Simulation summary

[PET-OMat-S (machine-learned potential)] tetragonal Co₅Pt₃Pd₂ (space group P4/mmm): G_H = 90.91 GPa, aggregate Young's modulus Y (VRH) = 227.3 GPa, c11 = 326.7 GPa, c12 = 46.00 GPa, c13 = 102.5 GPa, c33 = 217.6 GPa
[HISS] (010) orthorhombic Ag₅Al surface (space group Cmmm), 12.1 Å thick film: computed band gap = 0.0 eV
[HSE06] (101) tetragonal Tl₂MnCl₂Br₄ surface (space group I4/mmm), 17.1 Å thick film: ionisation energy = 7.2 eV
[r²SCAN] HfTaPd6 (space group P63/mmc): density of electronic states g(E) within roughly 0.4 eV on either side of the Fermi level = 0.310 states/eV per atom
[MACE-MPA-0 (machine-learned potential)] rhombohedral silver phosphate (Ag₃PO₄) (space group R3c), neutral silver vacancy defect, supercell size: 32 atoms, reference: pure elements: defect formation energy = 0.1 eV
[PBEsol] (010) monoclinic La₂ScTiO₆ surface (space group P2₁/c), 8.5 Å thick film: γ_surf = 1.1 J/m2
[rSCAN] monoclinic ordered Hg₀.₅Mg₀.₅S₀.₂₅Se₀.₇₅ (space group Cm): computed band gap = 0.5 eV
[r2SCAN+D3(BJ)] W2S3Se (space group P21/m), sheet, 1 layer: E_f = -0.8 eV atom⁻¹
[vdW-DF] (100) tetragonal IrPt surface (space group P4/nmm), 5.5 Å thick film: WF = 5.6 eV
[r²SCAN] orthorhombic InAl₂NP₂ (space group Imm2): G_H = 54.80 GPa, aggregate Young's modulus Y (VRH) = 139.7 GPa, Poisson's ratio ν_H in the Hill approximation = 0.275, polycrystalline longitudinal elastic wave velocity v_l = 6.905 km/s, isotropic aggregate V_S = 3.847 km/s, Debye temperature from elastic constants = 484.0 K
[WC] Ag3In (space group C2/m), Zn substituting for In, 1 in 8: density of electronic states g(E) within roughly 0.4 eV on either side of the Fermi level = 0.306 states/eV per atom
[r²SCAN] trigonal ZrCuSn (space group P31m): lattice constant a = 6.553 Å, unit-cell parameter c = 4.572 Å